Computed values

crystal; space group; system; theory; N(E) within ~0.2 eV of EF [states/eV per atom]
Hf2 S4 Sn1 Te2; No. 156; under biaxial strain of -2.4% in the (0001) plane; HSE12s; 0.185